We ran DFT (PBEsol) on CaHgI2 (space group R-3m) (+3% biaxial strain in the (11-20) plane) and found that its strain-induced change in total energy is 3.526 meV atom⁻¹ and its average of the two in-plane principal stresses (tension taken as positive) is 0.437 GPa. When tetragonal Rb₂GeF₄Br₂ (space group No. 139) (under biaxial strain of +0.75% in the (100) plane) is calculated with DFT (PBEsol), the strain-induced change in total energy is 0.256 meV atom⁻¹ and the average of the two in-plane principal stresses (tension taken as positive) is 0.217 GPa. We ran PET-OMat-S (machine-learned potential) on Ga3AlN3As (space group P3m1) (+3.6% shear strain between [1-100] and [11-20]) and found that its strain-induced change in total energy is 3.218 meV atom⁻¹ and its τ is 2.074 GPa. When tetragonal B₂PAs (space group No. 122) (under biaxial strain of +1.6% in the (100) plane) is calculated with DFT (PBEsol), the strain-induced change in total energy is 6.707 meV atom⁻¹ and the average of the two in-plane principal stresses (tension taken as positive) is 5.287 GPa.